Simulation summary

## CCH<sub>2</sub>CHC* → CCHCHC* + H* on Ru(0001)
harmonic transition-state theory on r2SCAN+rVV10//rev-vdW-DF2 results
remark: the same calculation in rev-vdW-DF2 missed its lab check on barriers
log10 k<sub>f</sub>(200 °C) in s⁻¹: 10.6
log10 k<sub>f</sub>(300 °C) in s⁻¹: 11.0
log10 k<sub>f</sub>(400 °C) in s⁻¹: 11.3
log10(k<sub>rev</sub>/s⁻¹) at 300 °C, per site at unit coverages: 5.8

## 2H-tungsten disulfide [P6<sub>3</sub>/mmc, hexagonal], aluminum interstitial defect (Al<sub>i</sub>)
DD-RSH-CAM results
remark: a lower state may be missing; this method missed its lab check
(+2/+1) thermodynamic transition level above the valence band edge: 0.34 eV
(+2/+1) thermodynamic transition level below the conduction band edge: 1.28 eV

## amorphous Si4O5N2, one Ne atom, at one cell's lowest site, centred 2.74 Å from the nearest atom of the undisturbed glass, closest contact Ne to O 2.77 Å, at rest
r2SCAN+rVV10 results
remark: a learned potential made the glass
largest harmonic wavenumber of the guest species with the host immobilized: 120 1/cm
2nd highest harmonic frequency from the guest-only partial Hessian: 70 1/cm
3rd highest harmonic eigenfrequency of the guest with the glass immobilised: 40 1/cm

## third transition state in the aqueous cleavage of the Hf-O bond of Hf(OH)3-OHf(OH)3 (a cluster model of HfO2) by HO2⁻ (keeping its O-O bond), 3 further explicit waters, etchant at 1 mol/L, a path on which the metal first binds the new group; at this point: Hf-O breaks
B3LYP-D4/C-PCM results
Hf-O bond distance (bond to the leaving group): 3.183 Å
imaginary frequency magnitude: 79 1/cm

## ZrO<sub>2</sub> (Pca2₁) doped with Sn at 6.25% of the cation sublattice, cell relaxed to zero stress, single Zr<sub>30</sub>Sn<sub>2</sub>O<sub>64</sub> SQS, all units switched together via the tetragonal structure
HSE06 on r2SCAN+rVV10 geometries results
remark: not checked against measurements
switching barrier E<sub>b</sub>: 37.7 meV per formula unit

## monoclinic HfO<sub>2</sub>(001) with a bridging hydroxyl coverage of 7.6 OH/nm², reaction O-H* + HfCl4 → O-HfCl3* + HCl (first ligand exchange), 1.06 nm² supercell
r2SCAN+rVV10 results
remark: the saddle covers only a later part of the step
ZPE correction to the activation barrier, relative to the adsorbed state: -0.12 eV
change in the transition-state energy on including ZPE, versus separated reactants: -0.10 eV

## wurtzite GaN co-doped with Zn (8.33% of cation sites) and Ti (8.33% of cation sites), (0001) layer biaxially strained by +2%, one quasi-random Ga<sub>40</sub>Zn<sub>4</sub>Ti<sub>4</sub>N<sub>48</sub> structure, one polar domain
LDA results
remark: the same calculation in r2SCAN+rVV10 missed its lab check
effective thin-film piezoelectric coefficient d<sub>33</sub>,f (substrate-clamped, along the surface normal): 4.05 pm/V

## near-interface oxygen vacancy in a-HfO<sub>2</sub>/a-In<sub>2</sub>O<sub>3</sub>, 1.6 Å into the amorphous In2O3 from interface 2, total charge 0, reaction: the O vacancy + H2 → 2 H on its cations
r²SCAN results
remark: one path at one site in one model; may include a change elsewhere in the stack; only H's modes are counted; not checked against measurements
zero-point energy correction to the forward activation energy, with hydrogen: -0.161 eV
zero-point correction to the forward migration or reaction barrier for ²H: -0.114 eV
zero-point correction to the reverse barrier with hydrogen: -0.094 eV
ΔE<sub>ZPE</sub>,rev (D): -0.067 eV
ZPE(final state) − ZPE(initial state), H isotope: -0.067 eV
ΔE<sub>ZPE</sub> (reaction, D): -0.047 eV

## In-doped wurtzite AlN (8.33% of cations replaced), dopants in full columns along [0001], free of stress, Al<sub>44</sub>In<sub>4</sub>N<sub>48</sub> per cell, coherent 180° polarization switching through the hexagonal layered form
r²SCAN results
remark: the same calculation in r2SCAN+rVV10 missed its lab check; real films switch at far lower fields
ideal coercive field from the steepest point of the switching energy profile, forward: 36.9 MV/cm
intrinsic coercive field from the maximum slope of the switching path, backward: 37.0 MV/cm

## H2 adsorbed on Mo(110), with half a layer of O in threefold hollows (2×1), coverage 0.89 per nm², intact
r2SCAN+rVV10 results
energy cost of deforming the surface to its adsorbed geometry: 0.15 eV
E(adsorbate in adsorbed geometry) − E(relaxed free adsorbate): 0.18 eV
adsorbate-slab interaction energy, excluding deformation energies: -0.44 eV
nonlocal dispersion component of E<sub>ads</sub>: -0.08 eV
adsorption-induced change in zero-point energy: 0.11 eV
highest harmonic wavenumber of the adsorbate: 2712 1/cm

## SiHI_ads → SiI_ads + H_ads step on the Ru/Si-terminated surface of CsCl-type RuSi(110)
harmonic transition-state theory on r2SCAN+rVV10//rev-vdW-DF2 results
remark: the same calculation in rev-vdW-DF2 missed its lab check on barriers
log10 k<sub>f</sub>(200 °C) in s⁻¹: 10.3
log10 k<sub>f</sub>(300 °C) in s⁻¹: 10.9
log10 k<sub>f</sub>(400 °C) in s⁻¹: 11.2
log10(k<sub>rev</sub>/s⁻¹) at 300 °C, per site at unit coverages: 10.1

## amorphous SiO2 with 4.1 OH per nm², Mo(CO)6 adsorbed, 1.45 nm² cell
optB88-vdW//r2SCAN+rVV10 results
remark: not checked against measurements; one patch of a glass that a learned potential made; the slab has a lower form
molecular adsorption energy, E(surface + molecule) − E(surface) − E(molecule): -0.95 eV

## molybdenum mononitride [Pnma, orthorhombic], molybdenum-site ruthenium (RuMo)
RPBE on r2SCAN geometries results
remark: not checked against measurements; the perfect host can distort, which makes this less sure
solution energy of Ru relative to bulk Ru and bulk Mo: 1.80 eV

## anatase titanium dioxide [I4<sub>1</sub>/amd, tetragonal], titanium-site antimony (SbTi), μ<sub>i</sub> = μ<sub>i</sub>(pure element) for every species
rev-vdW-DF2 with HSE06 band edges results
remark: not checked against measurements
ΔH<sub>f</sub> (E<sub>F</sub> = E<sub>VBM</sub> + E<sub>g</sub>/2): 4.85 eV
most stable charge state with the Fermi level at midgap: 1 e

## TiSi2 [Fddd], free-standing 1.7 nm thick (001) film, with a the shortest axis and c the longest, 8 atomic layers, with 5.1 F atoms/nm² adsorbed in an ordered layer on the top face
RPBE on rescaled r2SCAN geometries results
remark: this method missed its lab check on elements' work functions
(Φ<sub>top</sub> + Φ<sub>bottom</sub>)/2: 4.57 eV

## hydrogenated a-SiCN containing 21 atom % H (Si<sub>46</sub>N<sub>32</sub>C<sub>26</sub>H<sub>28</sub> supercell), reaction Si-N + H2O → Si-OH + H-N of one molecule with one Si-N bond, at one 1.79 Å bond picked for a low transition state and for a low product, with the attacked Si bonded to 1 H and 3 N, and the leaving N to 3 Si at angles of 89° and 120° to the bond
r2SCAN+rVV10 results
remark: the glass is a bond-switching model; this glass's gap and easiest reactions may be those of defects; the highest of 2 saddles
change in zero-point energy from the isolated gas molecule and empty glass to the transition state: 0.10 eV

## interstitial O in amorphous In-Zn oxide (In:Zn = 2:1), charge -1, with O bonded to In at 2.14 Å, In at 2.18 Å, In at 2.19 Å, In at 2.41 Å
r²SCAN results
remark: a learned potential made the glass; a lower form of another sort isn't counted
net atomic charge of that O from Bader analysis: -1.16 e

## (111) surface of TiN with a full oxygen overlayer where the next nitrogen layer would lie and hydrogen on every third oxygen atom, surface O atom (bonded to 3 Ti; level with the adsorbate-free surface's top heavy atom) beside reacted O2 (turned into HO2 (with H from the slab, on Ti)), adsorbed at a surface density of 1.08 × 10¹⁴ per cm²
PBEsol ΔSCF on r2SCAN+rVV10 geometries results
remark: its lab check passed, but had no case like this; an idealized termination; other products may be lower
BE(O 1s) relative to the Fermi edge with single-line experimental calibration: 530.68 eV

## parallel bilayer of BN with its upper layer shifted 1/6 of the cell's long diagonal from Ab Ab stacking, under a vertical pressure of 0.5 GPa, sites lettered from the bottom, anions in capitals, Ab Bc is at 1/3
r2SCAN+rVV10 results
remark: not checked against measurements
energy (enthalpy) relative to Ab Bc stacking: 17.92 meV per unit cell
interlayer separation measured between the facing planes of atoms: 3.386 Å
potential step ΔV (upper minus lower vacuum): 31.1 mV

## gaseous PH2(NCO)⁺, doublet, cation of: (isocyanato)phosphine
ωB97X-D3(BJ) results
P partial atomic charge (Hirshfeld): 0.60 e
Hirshfeld atomic charge of each H: 0.10 e
Hirshfeld charge on the isocyanato ligand: 0.20 e
Hirshfeld atomic spin population of phosphorus: 0.66
per-atom H Hirshfeld spin population: 0.05
Hirshfeld spin population on the isocyanato ligand: 0.24

## self-trapped holes (a peroxide at charge +2) in amorphous InGaZnO4 of low density (4.75 g/cm³), on atoms within a few Å of an O site at the top of the valence band, originally bonded to Ga at 1.85 Å, Zn at 1.99 Å, In at 2.07 Å
HSE results
remark: a learned potential made the glass; not checked against measurements, and a related check on crystals missed; one site in one model
(+2/0) thermodynamic transition level below the conduction band edge: 1.89 eV
(+2/0) thermodynamic transition level above the valence band edge: 0.35 eV

## zinc-blende InP [F-43m], Pt on In's site, charge -1, no free-carrier scattering, 1e20 defects/cm³
r2SCAN + T-matrix and Boltzmann transport results
remark: this method missed its lab check on dopants that give free carriers; rough, as its electronic state depends on the k-points
average inverse relaxation time for phonon-defect scattering at 0.5 THz (mass term only): 0.028 ns⁻¹
average inverse relaxation time for phonon-defect scattering at 1 THz (mass term only): 0.86 ns⁻¹
average inverse relaxation time for phonon-defect scattering at 1.5 THz (mass term only): 23 ns⁻¹
average inverse relaxation time for phonon-defect scattering at 2 THz (mass term only): 23 ns⁻¹
average inverse relaxation time for phonon-defect scattering at 3 THz (mass term only): 13 ns⁻¹

## gas-phase electron-impact dissociative ionization Te(CF<sub>3</sub>) + e⁻ → CF<sub>3</sub>⁺ + Te + 2e⁻
B2GP-PLYP-D3(BJ)//ωB97X-D3(BJ) results
remark: not checked against measurements
E<sub>th</sub> (thermochemical, 0 K): 11.14 eV

## wurtzite GaN alloyed with Gd at 8.33% of the cation sites, (0001) film, -1% biaxial strain, one Ga<sub>44</sub>Gd<sub>4</sub>N<sub>48</sub> SQS
GGA-PBEsol results
remark: the same calculation in r2SCAN+rVV10 missed its lab check
optical dielectric constant normal to the c-axis: 6.07
ε<sub>zz</sub>^∞ (z ∥ c): 6.31